First-principles data

With r²SCAN+U, we obtain for rhombohedral NdCr19O48 (#146) (remark: 4f moments left out; the magnetic order is undecided) a net magnetic moment μ of 0.0 Bohr magnetons per atom.
With r²SCAN, we obtain for tetragonal Cu2BeBS4 (#121) a net magnetic moment μ of 0.0 Bohr magnetons per atom.